Compound, Space group, Case, Functional, Atomic volume [Å³/atom]
Fe-Co-Ni compound Fe₂Co₅Ni₅, "C2/m, #12", "(010) biaxial strain, ε = +1%", EAM (force field), 11.2
strontium calcium hafnium oxide Sr₂CaHf₃O₉, "Pm, #6", -, PBEsol, 13.2
tin lead silicide Sn₂Pb₇Si, "Cm, #8", -, SCAN+rVV10, 36.6
Ni8Zn5HgGe2, Cmmm, -, SevenNet-0 (machine-learned potential), 12.7